First-principles data

Calculations on Ga$_2$In$_3$As$_5$ (gallium indium arsenide) in R3m, #160 with optB88-vdW yield an energy of formation of -0.24 eV per atom. Calculations on BiNbO$_4$ (bismuth niobium oxide) in Cmmm, #65 with r²SCAN yield an energy of formation of -2.12 eV per atom. With PBEsol, we obtain for Pt2Zn3 in P63/mmc an energy of formation of -0.23 eV per atom. Calculations on Ga4Br7 in R-3m with LDA (remark: doubtful: it includes the strain energy of another functional's geometry) yield an energy of formation of -0.87 eV per atom. Calculations on In$_3$Al$_3$PAs$_5$ in Cm, #8 with LDA (remark: doubtful: it includes the strain energy of another functional's geometry) yield an energy of formation of -0.34 eV per atom. With SevenNet-0 (machine-learned potential), we obtain for Ru2Co2CuAl3 in P2/m an energy of formation of -0.39 eV per atom. With PBE+U, we obtain for Tl$_2$Hf$_2$MnF$_{14}$ (thallium hafnium manganese fluoride) in C2/m, #12 an energy of formation of -3.31 eV per atom. Calculations on GeHf$_5$N$_8$ in I$\bar{4}$, #82 with r²SCAN yield an energy of formation of -1.40 eV per atom. With LDA, we obtain for Ga$_4$AlIn$_3$Sb$_8$ (gallium aluminum indium antimonide) in R3m, #160 an energy of formation of -0.08 eV per atom. Calculations on RuNbO4 in Cmmm with vdW-DF-C09 (remark: doubtful: it includes the strain energy of another functional's geometry) yield an energy of formation of -2.04 eV per atom. Calculations on In$_4$AlP$_4$As in Imm2, #44 with PBEsol (remark: doubtful: it includes the strain energy of another functional's geometry) yield an energy of formation of -0.25 eV per atom. With r²SCAN, we obtain for YScInN3 in P3m1 (remark: doubtful: it includes the strain energy of another functional's geometry) an energy of formation of -1.32 eV per atom.